Calculated properties

Q: What does r2SCAN give for an O atom (bonded to 1 In, 1 Ga and 1 Zn; 3.21 Å from the defect) at an O vacancy holding one H (charge -1; as H on metal; the missing O was bonded to 1 In, 1 Ga and 2 Zn; nearest metals Ga at 1.9 Å, In at 2.2 Å, Zn at 2.2 Å, Zn at 2.7 Å and Zn at 3.6 Å) in a-InGaZnO<sub>4</sub> cooled at a rate of 270 × 10¹² K/s (remark: not checked against measurements; a learned potential made the glass; it may ionize in a larger cell; metals trap two of the electrons, and in HSE06 such forms are almost never as stable as charge +1; without the cell's charged background, about 0.2 eV higher per unit of positive charge; with the core hole its sign may differ)?
A: The initial-state O 1s binding-energy shift (relative to its element's mean in the defect-free film) is -0.46 eV and the initial-state O 1s binding-energy shift (relative to the same atom without the defect) is -0.07 eV.